Calculated properties

At the r²SCAN+rVV10 shifted to the HSE06 gap level, RbAg2PSe2S2 (C2) shows a real part of the refractive index at 589 nm with the electric field 12° off the a axis of 2.47, a real part of the refractive index for E ∥ b at 589 nm of 2.64 and an index of refraction at 589 nm for light polarized 25° from the c-axis of 2.69.
At the r²SCAN level, NiRh4 (Immm) shows an imaginary part of the interband dielectric function at 0.5 eV of 208, an imaginary part of the interband dielectric function at 0.75 eV of 139, an imaginary part of the interband dielectric function at 1 eV of 88, an imaginary part of the interband dielectric function at 1.25 eV of 62, an imaginary part of the interband dielectric function at 1.5 eV of 50 and an imaginary part of the interband dielectric function at 2 eV of 30.
According to r²SCAN, LaPdGa₁₁ (C2/m) has a V/N of 18.4 Å3/atom.
At the r²SCAN+rVV10 level, TiTeSe₄ (Imma) shows a C44 of 29.0 GPa, a C55 of 29.7 GPa and a C66 of 15.4 GPa.
According to r²SCAN+rVV10, BaHg₃Sb (I4mm) has an occupation n_5p per Ba atom of 6.0, an occupied Ba 5p band center relative to the Fermi level of -14.43 eV, an occupation n_5d per Hg atom of 10, an occupied Hg 5d band center relative to the Fermi level of -7.67 eV, an occupation n_5s per Sb atom of 1.9 and an occupied Sb 5s band center relative to the Fermi level of -9.46 eV.
According to r²SCAN, Zr₂Ni₂Ga (Immm) has a formation enthalpy of -0.56 eV/atom.
At the r²SCAN level, V₃Zn₄ (P2₁/m) shows a free-carrier plasma frequency of 2.55 eV, a √⟨v_F²⟩ of 2.90 ×10⁵ m/s, a ρλ of 23.6 ×10⁻¹⁶ Ω m², an ω_p,min of 2.02 eV, an ω_p,max of 3.08 eV and a ρλ along the most favorable axis of 16.2 ×10⁻¹⁶ Ω m².
According to r²SCAN, Co₅Ir (P6̄2m) has a shear modulus of 101 GPa, a tensile modulus of 266 GPa, a Poisson's ratio σ of 0.32, a calculated density of 11.8 g/cm3, a bulk modulus B of 245 GPa and an A_U of 0.25.
According to r²SCAN+rVV10, CaLa₂Bi₂ (P4/mbm) has an imaginary part of the interband dielectric function at 3 eV of 12 and an imaginary part of the interband dielectric function at 5 eV of 8.8.
According to r²SCAN, Ca₃Pd₇Ga₄ (C2/m) has a mean atoms-in-molecules (AIM) charge on Ca of 1.40 e, a mean atoms-in-molecules (AIM) charge on Pd of -0.72 e and a mean atoms-in-molecules (AIM) charge on Ga of 0.20 e.
According to r²SCAN, YCoGe₂ (Cmcm) has a reflectivity at 450 nm of 42 %, a reflectivity at 550 nm of 38 %, a reflectivity at 633 nm of 41 % and a reflectivity at 650 nm of 42 %.
According to r²SCAN+U, K3Li2VF8 (P-3m1) has a hole effective mass m_h* in the (001) plane of 16 m₀.
According to r²SCAN+rVV10, AcGaSe3 (C2/m) has a formation enthalpy of -1.51 eV/atom.
According to r²SCAN, L10 iron palladium has an imaginary part of the interband dielectric function at 0.5 eV of 13, an imaginary part of the interband dielectric function at 0.75 eV of 12, an imaginary part of the interband dielectric function at 1 eV of 18, an imaginary part of the interband dielectric function at 1.25 eV of 26, an imaginary part of the interband dielectric function at 1.5 eV of 27 and an imaginary part of the interband dielectric function at 2 eV of 21.
According to r²SCAN, Mg₂OSe (Pmmn) has a Bader volume averaged over Mg sites of 5.3 Å³, a Bader volume averaged over O sites of 15.9 Å³ and a Bader volume averaged over Se sites of 33.7 Å³.
At the r²SCAN+U shifted to the HSE06 gap level, MnV₃(PO₄)₆ (P1) shows a refractive index at 589 nm in a direction 7° from the b axis of 2.33, a real part of the refractive index at 589 nm with the electric field 40° off the a axis of 2.41 and an index of refraction at 589 nm for light polarized 55° from the c-axis of 2.58.
At the HSE level, dipalladium trioxide (C2/m) shows a calculated electronic band gap of 0.53 eV.
According to r²SCAN+U, Ca₂AlCrO₅ (Ima2) has an electron effective mass m_e* along the a direction of 0.51 m₀, a m_e*[001] of 1.4 m₀ and an electron mass parallel to the b-axis of 1.5 m₀.
At the r²SCAN+U level, PuTiF6 (P-1) shows a formation enthalpy of -3.85 eV/atom.
According to r²SCAN, trizinc diarsenate (P2₁/c) has a C11 of 171 GPa, a C12 of 71.1 GPa, a C13 of 92.1 GPa, a C22 of 129 GPa, a C23 of 85.4 GPa and a C33 of 137 GPa.
At the r²SCAN level, ScNiGa₂ (Cmcm) shows a perceptual lightness L* of 77, a CIELAB a* of -1, a color parameter b* of 6 and a metric chroma C*_ab of 6.
According to r²SCAN+rVV10, C₅H₄N₄O (C2/c) has a density of states effective mass for electrons of 3.0 m₀, an electron effective density of states (Nc) at 300 K of 1.3e+20 per cm³, an energy separation to the next conduction band of 0.01 eV, a m_h* of 7.2 m₀, a hole density-of-states effective mass of 6.7 m₀ and a valence-band effective DOS at 300 K of 4.3e+20 per cm³.
At the HSE level, Sr₂ZnAsP (Cmc2₁) shows a calculated E_g^dir of 1.25 eV and a calculated energy gap including spin-orbit interaction of 1.23 eV.
According to r²SCAN, SrZn₄ (Cmcm) has a free-carrier plasma frequency of 5.05 eV, a √⟨v_F²⟩ of 6.22 ×10⁵ m/s, a ρλ of 13.2 ×10⁻¹⁶ Ω m², an ω_p,min of 4.64 eV, an ω_p,max of 5.51 eV and a ρλ along the most favorable axis of 11.2 ×10⁻¹⁶ Ω m².